Within LDA, Ca3AsPO8 (space group R3m) is found to have an electron band mass of 0.51 m_e.
The (0001) surface of CrSn2 (space group P6422) (12.4 Å film) was studied in PBEsol, where its surface formation energy equals 0.58 J/m².
Within PET-MAD-S 1.6 (machine-learned potential), CrNa4SO8 (space group Amm2, no. 38) is found to have a V/N of 12.9 Å³ per atom.
Within r²SCAN, AgPAsI (110) (space group Pmm2, no. 25) (5.5 Å thick film) is found to have an electron affinity of 4.35 eV.
An ultrathin sheet of TiZrSe4 (space group P2/m, no. 10) (1L nanosheet) was studied in PBE+D3(BJ), where its formation energy per atom equals -1.10 eV/atom.
GaIn3N3As (11-20) (space group P3m1, no. 156) (3.6 Å thick film) was studied in r2SCAN+rVV10, where its calculated bandgap energy equals 1.63 eV.
Within HSE06, the (11-20) surface of 9R-ZnS (space group R3m) (3.8 Å film) is found to have a calculated E_g^dir of 4.167 eV. As measured, bulk ZnS (zincblende, F-43m) has a band gap of 3.68 eV (300 K).
AlGaInAs3 (11-20) (space group P3m1, no. 156) (8.3 Å thick film) was studied in PBE, where its calculated E_g^dir equals 1.187 eV.